Computed values

Compound, Symmetry, Case, Functional, Remark, E_vac − E_VBM [eV]
BiSeBr, P63mc, "sheet, 2-layer-thick film", PBEsol+D3, doubtful, 6.47
RhAsTe, -, "(001) film, film thickness ~12 Å", r²SCAN, -, 4.91